Simulation summary

HfTi3O8 [I-42m] by PBE+U (remark: doubtful: it includes the strain energy of another functional's geometry) -> excess enthalpy over a mechanical mixture of P42/nmc HfO2 and P42/nmc TiO2 -10.71 meV atom⁻¹
Hf3TiO8 [I-42m] by PBE (remark: doubtful: it includes the strain energy of another functional's geometry) -> excess enthalpy over a mechanical mixture of P42/nmc HfO2 and P42/nmc TiO2 -31.84 meV atom⁻¹
ordered Hf0.5Ti0.5O2 [I41/a] by MACE-MPA-0 (machine-learned potential) (remark: doubtful: the cell and its end members may not have kept one structure) -> excess enthalpy over a mechanical mixture of P42/nmc HfO2 and P42/nmc TiO2 -62.08 meV atom⁻¹